{"compound": "monoclinic ZrSe₃ (101)/tetragonal Cu₂CdSiTe₄ (103) interface", "method": "r²SCAN+rVV10 with HSE06 band edges", "ΔEv (ZrSe₃ relative to Cu₂CdSiTe₄) [eV]": -0.370, "ΔEc (ZrSe₃ relative to Cu₂CdSiTe₄) [eV]": -0.563}
{"compound": "monolayer MoSi₂N₄ stacked on monolayer SnSb₂Te₄", "method": "r²SCAN+rVV10 with HSE06 band edges", "remark": "this method failed a lab check: barrier for holes", "ΔEv (SnSb₂Te₄ relative to MoSi₂N₄) [eV]": 1.01}
{"compound": "TcFeAl", "space_group": "I4mm", "method": "DFT-r2SCAN", "highest magnetic moment on any atom [Bohr magnetons]": 2.28, "spontaneous magnetization [T]": 0.00, "modulus of the electron spin polarization P(EF) [%]": 0.00, "energy of the lowest non-ferromagnetic order relative to the ferromagnetic state [meV per magnetic atom]": -124}
{"compound": "corundum-type chromia", "method": "DFT-r2SCAN", "ΔHf [eV per atom]": -2.5, "measured": "formation enthalpy -1130.4 kJ/mol (rhombohedral, 298 K)"}
{"compound": "orthorhombic Ca₂SnO₄ (010)/fluorite CaF₂ (111)", "method": "r²SCAN+rVV10", "W_sep [J/m2]": 1.04, "shortest interfacial contact distance [Å]": 2.13, "potential step due to the interface dipole [eV]": 0.810}
{"compound": "P-3m1 Nd2O3(01-11) on P63/mmc MoSe2(0001), fit 2", "method": "r²SCAN+rVV10 with HSE06 band edges", "remark": "4f levels left out", "ΔEv (Nd₂O₃ relative to MoSe₂) [eV]": -1.12, "ΔEc (Nd₂O₃ relative to MoSe₂) [eV]": 2.76}
{"compound": "La₂O₃ (0001) (A-type sesquioxide type)/Sb (0001) interface", "method": "r²SCAN+rVV10 with HSE06 band edges", "n-type Schottky barrier height [eV]": 3.13}
{"compound": "α-B₆O (01-12)/cubic ZrO₂ (110)", "method": "r²SCAN+rVV10", "W_sep [J/m2]": 2.99, "shortest interfacial contact distance [Å]": 1.44, "potential step due to the interface dipole [eV]": 2.10}
{"compound": "Mg₃Se₂S", "space_group": "Cc", "method": "DFT-HSE06", "minimum vertical separation between the two lowest conduction bands near the CBM (HSE06, up to 5 eV) [eV]": 1.58}
{"compound": "orthorhombic Pd₃S (001)/tetragonal V₅Si₃ (110)", "method": "r²SCAN+rVV10", "W_sep [J/m2]": 4.19, "shortest interfacial contact distance [Å]": 2.22, "contact potential difference Φ(Pd₃S) − Φ(V₅Si₃) [eV]": 1.30}
{"compound": "rhombohedral RbHoSe₂ (0001)/tetragonal HfO₂ (101)", "method": "r²SCAN+rVV10", "W_sep [J/m2]": 0.198, "shortest interfacial contact distance [Å]": 3.02, "potential step due to the interface dipole [eV]": -0.864}
{"compound": "hexagonal Pd₂Si (10-10)/rhombohedral Bi₂Se₃ (0001)", "method": "r²SCAN+rVV10", "shortest interfacial contact distance [Å]": 2.59, "potential step due to the interface dipole [eV]": -0.100}
{"compound": "cubic Fe (111)/cubic Rb₂SnCl₆ (111)", "method": "r²SCAN+rVV10", "shortest interfacial contact distance [Å]": 2.39, "potential step due to the interface dipole [eV]": 0.245}
{"compound": "Os(0001) on Mo-ended MoC(0001) (tungsten carbide structure)", "method": "r²SCAN+rVV10", "W_sep [J/m2]": 5.83, "effective work of adhesion min(W_sep, 2γ_metal) [J/m2]": 5.83, "wetting angle θ [°]": 53.2, "interface distance d_int [Å]": 2.27}
{"compound": "CuBe₂GaS₄", "space_group": "I-4", "method": "DFT-r2SCAN", "r2SCAN-calculated ε_inf": 5.94}
{"compound": "cubic OsSi (110)/cubic GaP (110)", "method": "r²SCAN+rVV10", "W_sep [J/m2]": 1.99, "shortest interfacial contact distance [Å]": 2.10, "potential step due to the interface dipole [eV]": 0.787}
{"compound": "rhombohedral Al₄C₃ (0001)/orthorhombic GeS (100)", "method": "r²SCAN+rVV10", "W_sep [J/m2]": 0.475, "shortest interfacial contact distance [Å]": 2.83, "potential step due to the interface dipole [eV]": -0.0875}
{"compound": "Ru2Si", "space_group": "Pnma", "method": "DFT-r2SCAN", "atomic volume [Å^3/atom]": 13}
{"compound": "Pb (111) contact to antimonene monolayer", "method": "r²SCAN+rVV10 with HSE06 band edges", "remark": "this method failed a lab check: a barrier's change between two contacts, against spectra", "n-type Schottky barrier height [eV]": 0.660, "p-type Schottky barrier height [eV]": 0.809}
{"compound": "In₀.₂₅Al₀.₇₅P₀.₉₃₇₅Sb₀.₀₆₂₅/Al₀.₆₂₅Ga₀.₃₇₅As₀.₇₅P₀.₂₅ interface (substrate: GaAs(001))", "method": "HSE06+SOC", "ΔEc (Al₀.₆₂₅Ga₀.₃₇₅As₀.₇₅P₀.₂₅ relative to In₀.₂₅Al₀.₇₅P₀.₉₃₇₅Sb₀.₀₆₂₅) [eV]": 0.237, "ΔEv (In₀.₂₅Al₀.₇₅P₀.₉₃₇₅Sb₀.₀₆₂₅ relative to Al₀.₆₂₅Ga₀.₃₇₅As₀.₇₅P₀.₂₅) [eV]": -0.179, "computed bandgap of In₀.₂₅Al₀.₇₅P₀.₉₃₇₅Sb₀.₀₆₂₅ [eV]": 1.86, "computed bandgap of Al₀.₆₂₅Ga₀.₃₇₅As₀.₇₅P₀.₂₅ [eV]": 1.91}
{"compound": "β-PbF₂ (111)/cubic InP (111)B, fit 2", "method": "r²SCAN+rVV10", "W_sep [J/m2]": 0.497, "shortest interfacial contact distance [Å]": 2.26, "potential step due to the interface dipole [eV]": -0.445}
{"compound": "cubic ZrMo₂ (110)/α-SnWO₄ (010)", "method": "r²SCAN+rVV10", "remark": "this method failed a lab check: work of separation", "W_sep [J/m2]": 2.29}
{"compound": "cubic BeS (100)/tetragonal Zn₃P₂ (001) interface", "method": "r²SCAN+rVV10 with HSE06 band edges", "ΔEv (BeS relative to Zn₃P₂) [eV]": -2.40, "ΔEc (BeS relative to Zn₃P₂) [eV]": 0.506}
{"compound": "Ga₀.₇₅Al₀.₂₅N/AlN interface (substrate: AlN(0001))", "method": "HSE06+SOC", "ΔEc (AlN relative to Ga0.75Al0.25N) [eV]": 1.14, "computed bandgap of Ga0.75Al0.25N [eV]": 3.86, "computed bandgap of AlN [eV]": 5.64}
{"compound": "tetragonal Sn (110)/rhombohedral KPrTe₂ (0001)", "method": "r²SCAN+rVV10", "remark": "this method failed a lab check: work of separation", "W_sep [J/m2]": 0.284}
{"compound": "P-62m Pd2Ge(10-11) on Fm-3m Na2S(110)", "method": "r²SCAN+rVV10", "remark": "this method failed a lab check: work of separation", "W_sep [J/m2]": 1.01}
{"compound": "P63/mmc C(0001) on I4/mmm Ba3In2O6(001)", "method": "r²SCAN+rVV10", "remark": "this method failed a lab check: work of separation", "W_sep [J/m2]": 0.391}
{"compound": "rhombohedral RbLaS₂ (10-11)/cubic Si (100), fit 3", "method": "r²SCAN+rVV10", "W_sep [J/m2]": 1.09, "shortest interfacial contact distance [Å]": 2.15, "potential step due to the interface dipole [eV]": -1.99}
{"compound": "monoclinic YTaO₄ (11-1)/monoclinic HfO₂ (11-1)", "method": "r²SCAN+rVV10", "W_sep [J/m2]": 2.12, "shortest interfacial contact distance [Å]": 1.93, "potential step due to the interface dipole [eV]": -0.111}
{"compound": "HfO₂ (101) (tetragonal zirconia structure)/Pt (001) interface", "method": "r²SCAN+rVV10", "remark": "this method failed a lab check: a work of adhesion's change between two substrates", "W_sep [J/m2]": 1.40, "effective work of adhesion min(W_sep, 2γ_metal) [J/m2]": 1.40, "wetting angle θ [°]": 116}
{"compound": "cubic Si (100)/monoclinic TaON (111) interface, fit 2", "method": "r²SCAN+rVV10 with HSE06 band edges", "ΔEv (Si relative to TaON) [eV]": 2.14, "ΔEc (Si relative to TaON) [eV]": 0.182}
{"compound": "monoclinic B₄C (010) with a fcc Ag (111) overlayer", "method": "r²SCAN+rVV10 with HSE06 band edges", "remark": "this method failed a lab check: a barrier's change between two metals on one substrate", "n-type Schottky barrier height [eV]": 2.40, "p-type Schottky barrier height [eV]": 1.38}